Computed values

[DFT (LDA)] Al4Co2Pt in #160, R3m-ordered, unlike-pair fraction 75% (remark: doubtful: it includes the strain energy of another functional's geometry): total energy with respect to the R-3m configuration with 100% unlike-atom pairs = -15.08 meV per atom
[rMS-RPBEl] AlMo4TiW2 in #160, R3m-ordered, unlike-pair fraction 50% (remark: doubtful: it includes the strain energy of another functional's geometry): total energy with respect to the R-3m configuration with 100% unlike-atom pairs = 11.28 meV per atom